{"compound": "diamond cubic Si", "system": "C-Co pair (C_Si–Co_i), charge 0, spin 1/2, about C2v symmetry, nucleus: Si with 4 Si at 2.35 to 2.46 Å and 1 Co at 2.66 Å, 2.66 Å from the atom with the most spin, mean of 4 alike", "method": "DD-PBE0 on HSE06 geometries", "local spin population from Voronoi analysis [electrons]": -0.008}